Sr<sub>2</sub>CdTcO<sub>6</sub> (space group P-1, #2) / r²SCAN / electric field gradient V<sub>zz</sub> at Sr: -3.84 ×10²¹ V/m² / asymmetry parameter η of the Sr EFG tensor: 0.21 / absolute value of eQV_zz/h at the strontium nucleus: 28.4 MHz / highest ν<sub>NQR</sub>(Sr): 4.71 MHz / electric field gradient V<sub>zz</sub> at Cd: 3.70 ×10²¹ V/m² / asymmetry parameter η of the Cd EFG tensor: 0.88
Tl2WCl2F4 (space group C2/m) / r2SCAN+U / minimum W–F interatomic distance: 1.95 Å / minimum W–Cl interatomic distance: 2.45 Å / minimum Tl–F interatomic distance: 2.93 Å
Na<sub>2</sub>NiHfO<sub>4</sub> (space group P2/m, #10) / r2SCAN+U / electron m* (∥ b): 6.7 m0 / effective electron mass in the c direction: 12 m0
C<sub>20</sub>H<sub>22</sub>F<sub>4</sub>I<sub>2</sub>N<sub>4</sub>O<sub>2</sub> (space group P-1, #2) / r2SCAN+rVV10 / avg. Bader vol. (C): 8.4 Å^3 / avg. Bader vol. (H): 6.0 Å^3 / avg. Bader vol. (O): 16.8 Å^3 / avg. Bader vol. (N): 14.5 Å^3 / avg. Bader vol. (I): 45.0 Å^3 / avg. Bader vol. (F): 15.0 Å^3
AgPS<sub>3</sub> (space group P4<sub>2</sub>/mnm, #136) / HSE06 / calculated band gap: 2.51 eV
La<sub>2</sub>Ni<sub>3</sub>Ir (space group R-3m, #166) / r²SCAN / avg. Bader vol. (La): 19.1 Å^3 / avg. Bader vol. (Ni): 14.2 Å^3 / avg. Bader vol. (Ir): 20.7 Å^3
HfCrB4 (space group Cmmm) / r²SCAN / intraband plasma frequency: 3.03 eV / RMS Fermi velocity: 3.64 ×10⁵ m/s / electrical resistivity times electron MFP: 21.6 ×10⁻¹⁶ Ω m² / minimum plasma frequency: 2.63 eV / Drude plasma energy (maximum over directions): 3.32 eV / resistivity × MFP along the best axis: 19.7 ×10⁻¹⁶ Ω m²
Nd<sub>2</sub>TeS<sub>2</sub> (space group P-3m1, #164) / r2SCAN+rVV10 / n-type DOS effective mass: 0.89 m0 / conduction-band effective DOS at 300 K: 2.1e+19 cm⁻³ / energy separation between the two lowest conduction bands: 1.28 eV / effective hole mass: 0.57 m0 / hole DOS effective mass: 0.53 m0 / effective density of states in the valence band at 300 K: 9.6e+18 cm⁻³
CuAlGeSe<sub>4</sub> (space group I-4, #82) / r²SCAN / electric field gradient V<sub>zz</sub> at Se: 29.3 ×10²¹ V/m² / asymmetry parameter η of the Se EFG tensor: 0.71
Ho3Os4Ge13 (space group Pm-3n), 189Os Mössbauer spectrum / r²SCAN / Os isomer shift relative to a ¹⁸⁹Ir source: 0.33 mm/s
CaPd<sub>2</sub>Au (space group R-3m, #166) / r²SCAN / shear modulus μ: 39.0 GPa / E: 105 GPa / Poisson coefficient: 0.34 / calculated density: 9.78 g/cc / bulk modulus: 112 GPa / universal anisotropy index A^U: 0.57
BaCaPt<sub>2</sub>Sn<sub>2</sub> (space group P-3m1, #164) / r²SCAN / reflectance dip wavelength: 600 nm / reflectivity at the dip: 40 %
RbAg<sub>2</sub>VBr<sub>6</sub> (space group P1, #1) / r2SCAN+U+rVV10 / volume per atom: 28.9 Å^3/atom
Ce<sub>2</sub>Pd<sub>2</sub>In (space group P4/mbm, #127) / r²SCAN / magnetization M: 0.37 μB/atom
Ba<sub>4</sub>CaS<sub>5</sub> (space group R-3m, #166) / r2SCAN+rVV10 / electron effective mass m*: 0.46 m0
Tm<sub>2</sub>In (space group P6<sub>3</sub>/mmc, #194) / r²SCAN / 400–700 nm absorption cross section per volume of a sphere in water in the small-particle limit: 20 μm²/μm³ / 700–1350 nm absorption cross section per volume of a sphere in water in the small-particle limit: 4.5 μm²/μm³